Compound	Symmetry	System	Method	Remark	Surface energy [J/m2]
Ge3Pt2	Pnma	(001) face, slab thickness = 9.3 Å	PET-OMat-S (machine-learned potential)	-	1.0
WMo	Cmmm	(010) surface, 6.7 Å film	r2SCAN	-	3.4
CsGaSe3	P2_1/c	(010) face, slab thickness = 19.2 Å	LDA	doubtful: it includes the strain energy of another functional's geometry	0.2
RhPt	R-3m	(10-10) surface, 3.9 Å film	PBE	-	2.2
In2Au3Sb5	R3m	(11-20) surface, 6.7 Å film	r2SCAN	doubtful: it includes the strain energy of another functional's geometry	0.3
Mg2HgZnO4	Amm2	(010) surface, 15.9 Å film	r2SCAN	-	0.8
α-quartz GeO2	P3_221	(0001) face, slab thickness = 5.7 Å	rigid-ion Morse (force field)	-	2.3
wurtzite CdS	P6_3mc	(10-10) face, slab thickness = 10.9 Å	PBE	-	0.3
GaInO3	R-3	(0001) face, slab thickness = 9.4 Å	PBEsol	-	1.2
ordered Ga0.5Al0.5N	P3m1	(11-20) face, slab thickness = 7.9 Å	LDA	doubtful: it includes the strain energy of another functional's geometry	2.2
CoNiPt2	Pmmm	(110) face, slab thickness = 4.3 Å	EAM (force field)	doubtful	2.4
GaIn2Sb3	Imm2	(010) face, slab thickness = 13.5 Å	PBEsol	-	0.5